Simulation summary

When trigonal ZnSiN2 in #156 is calculated with PBE0@PBE, the theoretical smallest direct gap is 2.769 eV.

When the (11-20) surface of Al2PSb in R3m (6.2 Å film) is calculated with DFT-PBEsol, the mean distance to the nearest neighbour is 2.425 Å, the distance between the film's outermost nuclei is 4.915 Å and the shortest distance between two atoms is 2.325 Å.